Formula, System, Functional, Remark, ⁶⁷Zn quadrupole coupling C_Q (eQV_zz/h) [MHz]
"amorphous mixed oxide of indium, gallium and zinc in the atomic proportions 2:3:1", "Zn atom (bonded to 4 O; to 5 O without the defect; 2.21 Å from the defect) at an O vacancy (charge 0; the missing O was bonded to 2 Ga and 1 Zn; nearest metals Ga at 0.9 Å, Ga at 2.0 Å, Zn at 2.2 Å, Zn at 2.9 Å and Ga at 3.2 Å)", LAK on r²SCAN geometries, such values missed their lab check; a learned potential made the glass; includes a lasting rearrangement of the glass, 11.4